First-principles data

| compound | space group | theory | static dielectric constant |
|---|---|---|---|
| GaTaO4 | Cmmm | r²SCAN | 44 |